First-principles data

a-In–Ga–Zn–O with cation ratio In:Ga:Zn = 2:1:1, Ga atom (bonded to 5 O; 3.94 Å from the defect) at an O vacancy (charge 0; the missing O was bonded to 3 In and 1 Zn; nearest metals Zn at 1.8 Å, In at 1.9 Å, In at 2.1 Å, In at 2.2 Å and In at 3.6 Å)
functional: HSE06 on r2SCAN geometries
remark: such values missed their lab check; a learned potential made the glass; includes a lasting rearrangement of the glass
quadrupole coupling C_Q of ⁷¹Ga: 12.6 MHz